[transition-state theory on r2SCAN+rVV10] amorphous RuO2 film on Ru(0001) bearing 3.8 OH/nm² (model of the native oxide on Ru), reaction O-H* + Mo(NMe2)4 → O-Mo(NMe2)3* + HNMe2 (Mo(NMe2)4 = tetrakis(dimethylamido)molybdenum), lateral cell area 1.57 nm², under 10 Pa of gas (remark: this method missed its lab check on sticking probabilities; a lower path may exist; one patch of a glass that a learned potential made): log10(k_rev/s⁻¹) at 250 °C = 10.9, log10 of the reaction probability at 250 °C = 0.0
[transition-state theory on HSE06-D3(BJ)//r2SCAN+rVV10] β-Si3N4(0001) with 6.0 OH and 6.0 NH per nm², carrying the product of O-H* + Mo(NMe2)4 → O-Mo(NMe2)3* + HNMe2, reaction Mo(NMe2)3* + H2 → MoH(NMe2)2* + HNMe2, 1.50 nm² cell, gas at 10 Pa (remark: not checked against measurements; the precursor's own reaction is doubtful; the slab has a lower form): log10(k_rev/s⁻¹) at 250 °C = 6.3, log10 of the reaction probability at 250 °C = -14.2